formula	space group	functional	remark	B/G ratio	speed of longitudinal sound waves [km s⁻¹]	S-wave velocity V_S [km s⁻¹]	mean sound speed [km s⁻¹]	θ_D [K]	minimum lattice thermal conductivity κ_min [W m⁻¹ K⁻¹]
tetragonal CaZn2Al6	P4/mmm, No. 123	DFT (r2SCAN)	metallic, and in good metals electrons carry most of the heat	2.19	5.96	3.18	3.55	405	1.0